[rev-vdW-DF2] the reaction BH2OH* → BH2* + OH* on Ru(0001) (remark: not checked against measurements): reaction energy for separately adsorbed reactants and products = 0.73 eV